{"formula": "hexagonal Rb2Se", "sg": "P63/mmc", "case": "at 0.5 GPa", "xc": "DFT-PBE", "lattice constant a [Å]": 5.741, "lattice constant c [Å]": 7.682, "density [g/cm³]": 3.785, "mean distance to the nearest neighbour [Å]": 3.487, "mean distance from the Rb site to its first shell of neighbours [Å]": 3.741, "lab value": "Rb2Se (Fm-3m) at ambient pressure: density = 3.22 g/cm³"}